crystal	case	method	remark	result
amorphous SiO2 with one OH group to six Si (modelled as Si36O75H6)	reaction Si-O + CH3OH → Si-OCH3 + H-O of one molecule with one Si-O bond, mean over 3 typical bonds	r²SCAN+rVV10	barely checked against measurements; the glass is a bond-switching model; probably about 0.2 eV too low, to judge by coupled cluster on molecules; at some sites it includes a lasting rearrangement of the glass; at some sites a higher saddle may lie on the way	relative TS energy ΔETS (w.r.t. the gas-phase reactant and guest-free glass) 1.51 eV
HfSiO4 with an amorphous structure	reaction Hf-O + HBr → Hf-Br + H-O of one molecule with one Hf-O bond, scissile bond 1.99 Å, one site picked for a low-lying TS, Hf reaction center bound to 5 O, departing O bound to 1 Si and 1 Hf at 109° from the scissile bond	rev-vdW-DF2 on r²SCAN+rVV10 geometries	barely checked against measurements; a learned potential made the glass; probably about 0.2 eV too low, to judge by coupled cluster on molecules; the search is unsure in glasses with a metal; the attacked bond doesn't fully break	relative TS energy ΔETS (w.r.t. the gas-phase reactant and guest-free glass) -0.07 eV; reaction barrier measured from the molecule's most stable state beside the bond 0.34 eV